DFT results

Q: What does HSE give for Fe on Al's site in Ga7AlAs8 (space group F-43m) (an ordered alloy) (remark: spin-orbit coupling matters here, and is left out; less sure for a partly filled d or f shell; this method missed its lab check)?
A: The transition level above valence band (0/-1) is 0.40 eV and the transition level below conduction band (0/-1) is 1.08 eV.